{"formula": "Ti4Mg3N7", "sg": "#12", "case": "spin-orbit: if heavy", "xc": "r²SCAN", "electrical resistivity due to phonon scattering at 300 K in the direction of highest conductivity (r²SCAN plus any spin-orbit coupling correction) [μΩ-cm]": 41.05, "r2SCAN electrical resistivity anisotropy ratio (max/min, including any SOC correction)": 1.83, "phonon-limited resistivity at 77 K from the Ziman formula (r2SCAN, including any spin-orbit correction) [μΩ-cm]": 4.06, "temperature coefficient of the phonon-limited resistivity at 300 K [% per K]": 0.452, "r2SCAN Drude scattering time τ of electrons at 300 K, including any SOC correction [fs]": 9.8, "plasma frequency (r2SCAN, with any SOC correction) [eV]": 3.09}
{"formula": "AgMg2B3", "sg": "#166", "xc": "r²SCAN", "volumetric mass density [g/cm³]": 4.47, "E_compound − E_competing phases [meV per atom]": 37, "atomization energy per atom [eV atom⁻¹]": 4.30, "density of states at the Fermi energy [per eV per atom]": 0.21}